Calculated properties

Ruddlesden-Popper Fe2Sr3O6, (101) surface plane, 3.7 Å thick film | HSE06 hybrid DFT (remark: not the ground state; doubtful: this k-mesh is coarse for a metal) | ionisation energy 5.45 eV
InNb4B2P in P-6m2 | DFT (PBEsol) | elastic constant C33 311.6 GPa | elastic constant C44 144.2 GPa | Poisson's ratio (Hill) 0.246 | longitudinal wave speed c_L in a polycrystal 6.606 km/s | polycrystalline shear wave velocity 3.835 km/s | elastic-constant Debye temperature T_D 513.2 K
Al2InP2As, (100)-oriented film, thickness t ≈ 8 Å (ordered-cell indices), N substitution at the outermost As sites | sX-LDA | theoretical band gap 0.73 eV
NbTaHf2Ge2 in Immm | HSE06 hybrid DFT (remark: doubtful: it includes the strain energy of another functional's geometry) | formation energy -0.71 eV per atom
FeFr3F6 in Fm-3m | r2SCAN+rVV10 | maximum spin magnetic moment on a single atom 4.168 Bohr magnetons
YLaP2 in P4/mmm, Gd(Y), 1-in-8 replacement | DFT (PBEsol) | lattice parameter along the a axis 4.108 Å | c 5.797 Å | average of the 6 shortest interatomic distances from the doping site 2.910 Å | ΔV_atom/V_atom 0.172 %
ZnNb3 in Pm-3n, neutral V(Nb), 32-site supercell | HSE06 hybrid DFT | DOS near E_F (about ±0.4 eV) 0.883 states/eV per atom
K2B2S7 in P-1, Ba(K), 1-in-8 replacement | HSE06 hybrid DFT | lattice parameter along the a axis 6.867 Å | lattice parameter b 8.274 Å | c 10.60 Å | average of the 10 shortest interatomic distances from the doping site 3.389 Å | ΔV_atom/V_atom -0.071 %
C15 TiCo2 in Fd-3m, Al substituting for Ti, 1 in 8 | DFT (PBEsol) | substitutional energy 0.18 eV
Cu4Sr2GeAs3 in P-4m2, neutral As(i), 30-atom supercell, referenced to the pure elements | r2SCAN meta-GGA | formation energy E_f 2.91 eV
NiCo2Rh in I4/mmm | SevenNet-l3i5 (machine-learned potential) | elastic constant C44 127.6 GPa | Poisson's ratio (Hill) 0.329
ZnCa2NAs in P4/mmm | HSE06 hybrid DFT | bulk modulus 77 GPa